[r²SCAN] Ba2YbTaO6 [R-3, No. 148]: net magnetization = 0.079 T
[r²SCAN+rVV10] K2NpSnBr8 [P2/m, No. 10]: net magnetization = 0.079 T
[r²SCAN] CrNi5 [Amm2, No. 38]: net magnetization = 0.53 T, spin polarization at E_F = -68 %
[r²SCAN+rVV10] RbK2U2S7 [Cmcm, No. 63]: net magnetization = 0.034 T
[r²SCAN+rVV10] RbCe2Se6 [Immm, No. 71]: net magnetization = 0.044 T, spin polarization at E_F = 100 %
[r²SCAN+U] Ag2NiCoF7 [Imma, No. 74]: net magnetization = 0.16 T
[r²SCAN] Na3GdF7 [P1, No. 1]: net magnetization = 0.45 T
[r²SCAN] PdPt2F9 [C2, No. 5]: net magnetization = 0.071 T
[r²SCAN+U+rVV10] Fr2CoCl5 [I4mm, No. 107]: net magnetization = 0.087 T
[r²SCAN] Ag2BiF6 [Pmn2_1, No. 31]: net magnetization = 0.085 T, spin polarization at E_F = -100 %
[r²SCAN+rVV10] Ba3AsS [P2_1/m, No. 11]: net magnetization = 0.001 T, spin polarization at E_F = 2 %
[r²SCAN] LiAg2PbF8 [P1, No. 1]: net magnetization = 0.072 T